According to DFT-PBEsol, Sr<sub>3</sub>SbBr<sub>3</sub> (space group Pm-3m, cubic) has a harmonic average of the effective mass of holes over crystal directions of 0.299 m_e, an arithmetic mean of the Voigt and Reuss shear moduli of 17.45 GPa, an aggregate Young's modulus Y (VRH) of 43.50 GPa, an elastic modulus C<sub>11</sub> of 71.55 GPa and an elastic modulus C<sub>12</sub> of 7.13 GPa.

At the PET-OMAD-S (machine-learned potential) level, Li<sub>6</sub>Cl<sub>2</sub>IBr<sub>3</sub> (space group P1, triclinic) shows a bulk elastic modulus of 21 GPa.

At the rVV10 level, ordered GeS<sub>0.25</sub>Se<sub>1.75</sub> (space group P3m1, trigonal) shows an elastic modulus C<sub>33</sub> of 27.34 GPa, an elastic modulus C<sub>44</sub> of 7.55 GPa and a Poisson's ratio (Voigt–Reuss–Hill average) of 0.327.

At the r²SCAN+SOC level, GaNaSSe (space group I2<sub>1</sub>2<sub>1</sub>2<sub>1</sub>, orthorhombic) shows an E<sub>form</sub> of -1.08 eV/atom.

According to PET-OMAD-S+D3(BJ) (machine-learned potential), ordered Bi<sub>2</sub>Te<sub>1.5</sub>S<sub>1.5</sub> (space group Pmn2<sub>1</sub>, orthorhombic) (+0.75% shear strain between [010] and [100]) (remark: doubtful: it relaxed to a cell whose proportions differ from the given one's by over 8%) has a strain energy per atom of 0.066 meV per atom and a shear stress component of 0.101 GPa.

At the SevenNet-0 (machine-learned potential) level, W<sub>2</sub>MoTa (space group Fm-3m, cubic) shows an arithmetic mean of the Voigt and Reuss shear moduli of 32.59 GPa, an aggregate Young's modulus Y (VRH) of 93.96 GPa, an elastic modulus C<sub>11</sub> of 313.8 GPa, an elastic modulus C<sub>12</sub> of 244.5 GPa, an elastic modulus C<sub>44</sub> of 31.28 GPa and a Poisson's ratio (Voigt–Reuss–Hill average) of 0.442.

According to optB86b-vdW, Hf2TiCoV4Ge4 (space group Amm2) has a near-Fermi-level density of states (DOS, window half-width ≈ 0.4 eV) of 0.768 states/eV per atom.

According to rVV10, Zr<sub>3</sub>TiS<sub>5</sub>Se<sub>3</sub> (space group P3m1, trigonal) has an E<sub>form</sub> of -1.47 eV/atom.

At the DFT-r2SCAN level, Cu<sub>2</sub>MoZr<sub>3</sub> (space group P4/mmm, tetragonal) shows a D<sub>calc</sub> of 7.714 g/cm^3, an average nearest-neighbor distance ⟨d<sub>NN</sub>⟩ of 2.847 angstrom, an a of 3.308 angstrom, a length of lattice vector c of 9.771 angstrom and an average distance from the Cu site to its 14 nearest neighbors of 3.043 angstrom.

According to PET-MAD-S 1.6 (machine-learned potential), Li<sub>4</sub>NBr (space group R-3m, rhombohedral) (remark: without LO-TO splitting) has a maximum zone-center phonon frequency (no LO-TO splitting) of 654 cm-1.

According to DFT-r2SCAN, Cu3Si4 (space group I4/mmm) (remark: without LO-TO splitting) has a maximum zone-center phonon frequency (no LO-TO splitting) of 394 cm-1.

According to PET-OMAD-S (machine-learned potential), AlInMg<sub>2</sub>Sr (space group I4mm, tetragonal) has a bulk elastic modulus of 38 GPa.

According to MACE-MPA-0+D3(BJ) (machine-learned potential), CTe<sub>2</sub> (space group Pa-3, cubic) has an E<sub>form</sub> of 1.20 eV/atom.

At the DFT-r2SCAN level, CuBa<sub>2</sub>O<sub>3</sub> (space group Immm, orthorhombic) (-0.5% uniaxial strain along [001]) (remark: without LO-TO splitting) shows a maximum zone-center phonon frequency (no LO-TO splitting) of 473 cm-1.

At the r²SCAN+D3(BJ) level, ScLuTe3 (space group Cmc21) shows an E<sub>form</sub> of -1.45 eV/atom.

According to G0W0+BSE, Sr3SiO5 (space group P-43m) (on the lattice of Ba3SiO5) has a BSE refractive index at 589 nm of 1.811. Experiment gives unstrained Sr3SiO5 (P4/ncc) a refractive index of 1.785 (at 589 nm, least principal value).